Computed values

[r2SCAN meta-GGA] MnCoRuGa [F-43m, #216]: partial DOS of Mn 3d states at EF per eV and Mn atom = 0.39, partial DOS of Co 3d states at EF per eV and Co atom = 0.51, partial DOS of Ru 4d states at EF per eV and Ru atom = 0.58, partial DOS of Ga 4s states at EF per eV and Ga atom = 0.021, partial DOS of Ga 4p states at EF per eV and Ga atom = 0.13